DFT results

1. ordered Zn2Sn0.5Si0.5O4 in C2/m: GGA-PBEsol mean radius of the first coordination shell around the zinc site 2.053 Å
2. BaZnOSe in Pm: GGA-PBE (remark: doubtful: the result may have an error that comes from the set-up or the analysis) mean radius of the first coordination shell around the zinc site 2.169 Å
3. ZnGeO3 (zinc metagermanate) in Cm: GGA-PBE mean radius of the first coordination shell around the zinc site 2.096 Å